Computed values

Crystal  Case  Functional  Mean internuclear distance r of the bonds taking part in the stretch [Å]
hydroxylated (101) face of α-cristobalite SiO2 with 4.9 OH nm⁻² present as single silanols  band of the antisymmetric Si-O stretch of OH bonded to Si (one mode per cell) at the reacting site before the step Si-O-H* + HfCl4 → Si-O-HfCl3* + HCl (earlier: SiCl4 binds at O-H and loses Cl as HCl, then H2O replaces the grafted group's Cl with OH, releasing HCl (three times)), in-plane cell area of 1.6 nm²  PBEsol  1.632